Q: What does r2SCAN on HSE06 geometries give for a pair made of Ti replacing Mg and the O vacancy in magnesium oxide MgO (charge -1, spin 3/2, about C4v symmetry, nucleus: Mg with 5 O at 2.12 to 2.13 Å, 3.92 Å from the atom with the most spin)?
A: The ²⁵Mg quadrupolar coupling constant CQ is 0.28 MHz and the local spin population from Voronoi analysis is -0.061 electrons.

Q: What does PBEsol on HSE06 geometries give for a pair made of F replacing O and Mg replacing Al in alpha-Al2O3 in R-3c (charge +1, spin 1/2, about C1 symmetry, nucleus: Mg with 1 F at 1.93 Å and 5 O at 1.93 to 2.22 Å, part of the defect, 2.22 Å from the atom with the most spin) (remark: HSE06, which gave the structure, may spread the hole too far)?
A: The ²⁵Mg quadrupolar coupling constant CQ is 14.1 MHz and the local spin population from Voronoi analysis is 0.004 electrons.

Task: estimate the hybrid DFT (HSE06) result for Al on C's site next to Mg on C's site in C in Fd-3m (charge +1, spin 1, about C3v symmetry, nucleus: Mg with 6 C at 1.99 to 2.25 Å and 1 Al at 2.12 Å, part of the defect, 1.99 Å from the atom with the most spin).
Answer: ²⁵Mg quadrupolar coupling constant CQ -11.1 MHz, quadrupolar asymmetry parameter ηQ 0.00, local spin population from Voronoi analysis 0.100 electrons, s-projected spin magnetization within the atom's PAW sphere -0.011 electrons, p-projected spin magnetization within the atom's PAW sphere 0.040 electrons and atomic d spin population ρd (PAW sphere) 0.037 electrons